Simulation summary

zinc-blende CdTe, interstitial H atom next to an interstitial H atom, charge 0, atom: Te with 4 Cd at 2.83 to 2.86 Å, 3.3 Å from the defect by r2SCAN -> ground-state Bader charge of Te -0.59 e, shift in the QTAIM atomic charge of Te from its value in the defect-free crystal 0.01 e
ZB GaAs, interstitial H atom next to Te at the As position, charge 0, atom: Te with 4 Ga at 2.64 to 3.20 Å, part of the defect by r2SCAN -> ground-state Bader charge of Te -0.47 e